- MgZnO2 (Pmc21) with Cl on 3.12% of the O sites (1.3×10²¹ cm⁻³), ordered alloy, periodic array of neutral dopants, site beside 2 Mg and 2 Zn, at the undoped r2SCAN lattice, site symmetry m, no spin-orbit coupling: r2SCAN (remark: not checked against measurements; another form is close in energy, and other methods may prefer it) shift of the valence band edge on doping (aligned at the host's cores) -0.047 eV, spectral weight kept by the valence band edge 92 %, share of the valence band edge on Cl 0.4 %, shift of the conduction band edge on doping (aligned at the host's cores) 0.007 eV, spectral weight kept by the conduction band edge 98 %, share of the conduction band edge on Cl 1.5 %
- AlP (space group F-43m) doped with 7.6×10²⁰ cm⁻³ Te occupying 3.12% of the P sublattice, neutral dopants in a periodic supercell, undoped r2SCAN lattice parameters, without SOC: TASK on r2SCAN geometries (remark: not checked against measurements) shift of the valence band edge on doping (aligned at the host's cores) -0.041 eV, spectral weight kept by the valence band edge 100 %, share of the valence band edge on Te 3.6 %, shift of the conduction band edge on doping (aligned at the host's cores) -0.095 eV, spectral weight kept by the conduction band edge 99 %, share of the conduction band edge on Te 2.4 %